Task: estimate the GLLB-SC result for AuI in P42/ncm.
Answer: CBM effective mass 0.49 m_0

Q: What does GFN1-xTB (tight binding) give for GeSi2N4 in R3m (+2.4% uniaxial strain along [1-100], other dimensions held)?
A: The CBM effective mass is 0.47 m_0.

Q: What does GGA-PBE give for TiSnBa2O6 in P4/mmm (under biaxial strain of +0.5% in the (110) plane)?
A: The CBM effective mass is 0.67 m_0.

Task: estimate the r2SCAN+rVV10 result for HfSi3O8 in C2 (in the unit cell of GeSi3O8).
Answer: CBM effective mass 0.55 m_0

Task: estimate the PBE+D3(BJ) result for ordered W0.5Mo0.5Se2 in P-6m2 (under biaxial strain of -1.6% in the (0001) plane).
Answer: CBM effective mass 0.44 m_0

Q: What does GGA-PBEsol give for Sr3NCl3 in Pm-3m?
A: The CBM effective mass is 0.43 m_0.

Q: What does r²SCAN give for antifluorite K2Se in Fm-3m (+3% biaxial strain in the (001) plane, other dimensions held)?
A: The CBM effective mass is 0.34 m_0.

Q: What does PBEsol+D3(BJ) give for ordered In0.75Ga0.25Te0.25Se0.75 in P3m1 (remark: doubtful: the gap is so narrow that the bands may be inverted)?
A: The CBM effective mass is 0.06 m_0.